First-principles data

LaYO₃ in Cm, monoclinic, ε_biax = +1% in the (001) plane by DFT-LDA => first-shell O bond distance (max.) 2.617 angstrom, ε⊥ (normal to the (001) plane) -0.801 %
MgCdS₂ in P3m1, trigonal by DFT-LDA => a 4.037 angstrom, lattice parameter c 6.519 angstrom, theoretical density 3.625 g/cm³, ⟨dNN⟩ 2.446 angstrom